Simulation summary

Ta3W3Mo2 (P-1), neutral Mo-on-Ta antisite (next to 2 Mo and 6 W), 32-atom cell, from the pure elements
functional: PBEsol
formation enthalpy: 0.15 eV